{"formula": "BaMgMnO3", "sg": "C2, No. 5", "xc": "r²SCAN", "theoretical widest gap near the Fermi level [eV]": 1.737, "theoretical gap between filled and empty levels [eV]": 1.737}
{"formula": "α-PbO2-type titania", "case": "(100) face, 6.8 Å film", "xc": "PBEsol", "mean distance to the nearest neighbour [Å]": 1.833, "distance between the film's outermost nuclei [Å]": 6.574, "shortest distance between two atoms [Å]": 1.768}